Computed values

## 2×1-reconstructed clean Si(001), reaction PH3(g) → PH2* + H* (dissociative adsorption; PH2 goes to the Si atom and H to the Ge atom) at the two atoms of one dimer (bare Si and bare Ge), in-plane supercell area 2.36 nm²
transition-state theory on RPBE//r2SCAN+rVV10 results
remark: r2SCAN+rVV10 missed its lab check on barriers
log10(rate/s⁻¹) per free site from the gas at 1 Torr, 400 °C: 1.0
log10(rate/s⁻¹) per free site from the gas at 1 Torr, 600 °C: 1.3
log10(rate/s⁻¹) per free site from the gas at 1 Torr, 800 °C: 1.5
log10(rate/s⁻¹) per free site from the gas at 1 Torr, 1000 °C: 1.7
base-10 logarithm of the rate constant (s⁻¹) at 400 °C, with the adsorbed state as the initial state: 6.7
base-10 logarithm of the rate constant (s⁻¹) at 600 °C, with the adsorbed state as the initial state: 8.0

## Si(110), with one F on each top Si atom, etch step (*Si)(*SiF)2SiF + H2O(g) → (*Si)(*SiF)SiF(OH) + *SiHF (H2O breaking the Si-Si chain bond), 1.25 nm² cell
transition-state theory on rev-vdW-DF2//r2SCAN+rVV10 results
remark: r2SCAN+rVV10 missed its lab check on barriers
log10(r/s⁻¹) for barrier crossing per vacant site from the gas at 1 Torr and 25 °C: -36.3
log10(r/s⁻¹) for barrier crossing per vacant site from the gas at 1 Torr and 250 °C: -19.6
log10(r/s⁻¹) for barrier crossing per vacant site from the gas at 1 Torr and 600 °C: -10.6
log10 of the forward rate constant (s⁻¹) at 25 °C, starting from the adsorbed reactant: -31.7
log10 of the forward rate constant (s⁻¹) at 250 °C, starting from the adsorbed reactant: -13.0
log10 of the forward rate constant (s⁻¹) at 600 °C, starting from the adsorbed reactant: -3.0

## clean Ge(001)-2×1, reaction PH3(g) → PH2* + H* (dissociative adsorption) at neighbouring atoms of two dimers in one row (bare Ge and bare Ge), 2.56 nm² cell
transition-state theory on rev-vdW-DF2//r2SCAN+rVV10 results
remark: r2SCAN+rVV10 missed its lab check on barriers
log10(rate/s⁻¹) per free site from the gas at 1 Torr, 300 °C: 3.4
log10(rate/s⁻¹) per free site from the gas at 1 Torr, 400 °C: 3.3
log10(rate/s⁻¹) per free site from the gas at 1 Torr, 500 °C: 3.1
base-10 logarithm of the rate constant (s⁻¹) at 300 °C, with the adsorbed state as the initial state: 7.3
base-10 logarithm of the rate constant (s⁻¹) at 400 °C, with the adsorbed state as the initial state: 8.0
base-10 logarithm of the rate constant (s⁻¹) at 500 °C, with the adsorbed state as the initial state: 8.6

## a-SiO₂ with 4.1 OH/nm², etch step (*O)SiF3 + H2O(g) → *OH + SiF3(OH)(g) (H2O breaking the last Si-O back bond; once the site has reacted with 2 HF), initial bond lengths at one Si site: Si–F 1.57, 1.57, 1.57 Å, Si–O 1.59 Å, cell area 1.45 nm²
transition-state theory on HSE06-D3(BJ)//r2SCAN+rVV10 results
remark: r2SCAN+rVV10 missed its lab check on barriers; one patch of a glass that a learned potential made; one site of one small amorphous model; the surface is metastable, as it has a lower form
log10(rate/s⁻¹) per free site, from the gas at 1 Torr and 250 °C: -5.6
log10(rate/s⁻¹) per free site, from the gas at 1 Torr and 600 °C: -2.8
base-10 logarithm of the forward rate constant in s⁻¹ at 25 °C, with the adsorbed state as the initial state: -12.5
base-10 logarithm of the forward rate constant in s⁻¹ at 250 °C, with the adsorbed state as the initial state: -2.1
base-10 logarithm of the forward rate constant in s⁻¹ at 600 °C, with the adsorbed state as the initial state: 3.4

## otherwise H-passivated 4H-SiC(0001), reaction H(g) + CH3* → CH4(g) (abstraction by a radical) at a surface Si atom, co-adsorbed H on an adjacent Si, slab supercell with 0.98 nm² surface area per side
transition-state theory on rev-vdW-DF2//r2SCAN+rVV10 results
remark: r2SCAN+rVV10 missed its lab check on barriers
log10(rate/s⁻¹) per free site from the gas at 1 Torr, 1100 °C: 3.3
log10(rate/s⁻¹) per free site from the gas at 1 Torr, 1350 °C: 3.7
log10(rate/s⁻¹) per free site from the gas at 1 Torr, 1600 °C: 4.0